First-principles data

Q: What does r2SCAN+D4 give for Bi3SbTe4Br4 in Cm, #8 (remark: doubtful: it includes the strain energy of another functional's geometry)?
A: The energy of mixing from SbTeBr and BiTeBr in the P21/m structure is -1.584 meV/atom.

Q: What does LDA give for BiSbTe2Br2 in Pm, #6 (remark: doubtful: it includes the strain energy of another functional's geometry)?
A: The energy of mixing from SbTeBr and BiTeBr in the P21/m structure is 1.865 meV/atom.